[r2SCAN] 4H-SiC, vacancy–vacancy complex (Vac_Si–Vac_C), at the hexagonal Si site and the quasi-cubic C site, total magnetic moment 2 μB (charge 0) and 1 μB (charge -1), metastable state of charge -1 (remark: the spin is unsure; such energies were too low in their lab check): vertical emission energy if radiative (electron capture at charge 0) = 0.68 eV, vertical photoionization energy (electron release from charge -1) = 1.28 eV, vertical emission energy if radiative (hole capture at charge -1) = 1.33 eV, vertical photoionization energy (hole release from charge 0) = 1.92 eV
[HISS] zinc-blende SiGe, interstitial B atom, ordered compound, not a random alloy, M_tot(q = +1) = 0 μB, M_tot(q = 0) = 1 μB, q = +1 in a local, not global, energy minimum (remark: one charge is never the lowest (negative U); such values missed their lab check): vertical emission energy if radiative (electron capture at charge +1) = 0.49 eV, vertical photoionization energy (electron release from charge 0) = 0.82 eV, vertical emission energy if radiative (hole capture at charge 0) = 0.54 eV, vertical photoionization energy (hole release from charge +1) = 0.86 eV
[DD-r2SCAN] m-ZrO2, Co replacing Zr, M_tot = 5 μ_B at q = 0, M_tot = 4 μ_B at q = -1 (remark: such values missed their lab check): vertical emission energy if radiative (electron capture at charge 0) = 3.30 eV
[DD-r2SCAN] C (Fd-3m), Ru at a substitutional site, M_tot = 0 μ_B at q = 0, M_tot = 1 μ_B at q = -1 (remark: such values missed their lab check): vertical emission energy if radiative (electron capture at charge 0) = 0.23 eV, vertical photoionization energy (electron release from charge -1) = 0.88 eV, vertical emission energy if radiative (hole capture at charge -1) = 4.71 eV, vertical photoionization energy (hole release from charge 0) = 5.35 eV
[HISS] ZnGaInO4 (P2/m), H–vacancy complex (H_i–Vac_Zn), cation-ordered cell, M = 1 μB at charge +2, M = 0 μB at charge +1 (remark: such values missed their lab check): vertical emission energy if radiative (electron capture at charge +2) = 1.80 eV, vertical photoionization energy (hole release from charge +2) = 2.24 eV
[HISS] wurtzite GaN (P63mc), Ge replacing N, overall spin moment 3 μB when the defect charge is +2, 2 μB when it is +1, metastable arrangement when it is +1 (remark: such values missed their lab check): vertical emission energy if radiative (electron capture at charge +2) = 2.26 eV, vertical photoionization energy (electron release from charge +1) = 3.49 eV, vertical emission energy if radiative (hole capture at charge +1) = 0.56 eV, vertical photoionization energy (hole release from charge +2) = 1.80 eV
[HSE06] monoclinic HfO2 (P21/c), interstitial Rh atom, M_tot = 1 μ_B at q = +2, M_tot = 0 μ_B at q = +1 (remark: such energies were too low in their lab check): vertical emission energy if radiative (electron capture at charge +2) = 2.53 eV, vertical photoionization energy (electron release from charge +1) = 4.42 eV
[HSE06] diamond cubic Si (Fd-3m), C on Si's site next to a vacancy of Si, net spin 0 μB at charge 0 and 1 μB at charge -1 (remark: the spin is unsure; may be a broken-symmetry spin state; such energies were too low in their lab check): vertical emission energy if radiative (electron capture at charge 0) = 0.42 eV, vertical photoionization energy (electron release from charge -1) = 0.65 eV, vertical emission energy if radiative (hole capture at charge -1) = 0.50 eV, vertical photoionization energy (hole release from charge 0) = 0.72 eV
[HISS] alpha-quartz SiO2, interstitial Au atom, overall spin moment 1 μB when the defect charge is 0, 0 μB when it is -1, metastable arrangement when it is -1 (remark: one charge is never the lowest (negative U); such values missed their lab check): vertical emission energy if radiative (electron capture at charge 0) = 1.76 eV, vertical photoionization energy (electron release from charge -1) = 4.60 eV, vertical emission energy if radiative (hole capture at charge -1) = 4.37 eV, vertical photoionization energy (hole release from charge 0) = 7.21 eV
[r2SCAN] ZrHfO4 (Pc), Pt replacing Hf, M_tot = 1 μ_B at q = -3, M_tot = 0 μ_B at q = -4 (remark: it has rearranged away from the named sites; one charge is never the lowest (negative U); the host also self-traps holes; such energies were too low in their lab check): vertical emission energy if radiative (hole capture at charge -4) = 1.54 eV, vertical photoionization energy (hole release from charge -3) = 4.31 eV
[HISS] zinc-blende ZnS (F-43m), Sn on Zn's site, net spin 0 μB at charge +2 and 1 μB at charge +1 (remark: such values missed their lab check): vertical emission energy if radiative (electron capture at charge +2) = 1.06 eV, vertical photoionization energy (electron release from charge +1) = 2.69 eV, vertical emission energy if radiative (hole capture at charge +1) = 1.24 eV, vertical photoionization energy (hole release from charge +2) = 2.86 eV
[r2SCAN] beta-Si3N4, vacancy–Mg complex (Vac_N–Mg_Si), 3-fold Si-coordinated N site, mean distance 1.73 Å, total magnetic moment 1 μB for q = 0 and 0 μB for q = -1 (remark: one charge is never the lowest (negative U); such energies were too low in their lab check): vertical emission energy if radiative (electron capture at charge 0) = 3.07 eV, vertical photoionization energy (hole release from charge 0) = 1.92 eV
[HSE06] monoclinic Ga2O3, Cu replacing Ga, 6-fold O-coordinated Ga site, mean distance 2.00 Å, total magnetic moment 2 μB for q = 0 and 1 μB for q = -1 (remark: such energies were too low in their lab check): vertical emission energy if radiative (electron capture at charge 0) = 1.14 eV, vertical photoionization energy (electron release from charge -1) = 3.09 eV
[HSE06] diamond-cubic Ge, vacancy–Sn complex (Vac_Ge–Sn_Ge), M_tot = 1 μ_B at q = -1, M_tot = 0 μ_B at q = -2 (remark: it has rearranged away from the named sites; depends on the cell's size; such energies were too low in their lab check): vertical emission energy if radiative (electron capture at charge -1) = 0.43 eV, vertical photoionization energy (electron release from charge -2) = 0.47 eV, vertical emission energy if radiative (hole capture at charge -2) = 0.32 eV, vertical photoionization energy (hole release from charge -1) = 0.36 eV
[HISS] α-Al2O3 (R-3c), Br on O's site, net spin 0 μB at charge +5 and 1 μB at charge +4 (remark: it has rearranged away from the named sites; one charge is never the lowest (negative U); an unsure charge correction; such values missed their lab check): vertical emission energy if radiative (electron capture at charge +5) = 5.29 eV, vertical photoionization energy (hole release from charge +5) = 4.15 eV
[HSE06] 2H-AlN, vacancy–Be complex (Vac_Al–Be_Al), M_tot = 0 μ_B at q = -2, M_tot = 1 μ_B at q = -3 (remark: the spin is unsure; may be a broken-symmetry spin state; the pair isn't bound at some charges; such energies were too low in their lab check): vertical emission energy if radiative (electron capture at charge -2) = 1.97 eV, vertical photoionization energy (electron release from charge -3) = 3.48 eV, vertical emission energy if radiative (hole capture at charge -3) = 2.11 eV, vertical photoionization energy (hole release from charge -2) = 3.62 eV
[DD-r2SCAN] periclase (MgO), S replacing O, M_tot = 0 μ_B at q = +4, M_tot = 1 μ_B at q = +3 (remark: a lower electronic state was found; one charge is never the lowest (negative U); an unsure charge correction; such values missed their lab check): vertical emission energy if radiative (electron capture at charge +4) = 3.05 eV, vertical photoionization energy (hole release from charge +4) = 5.57 eV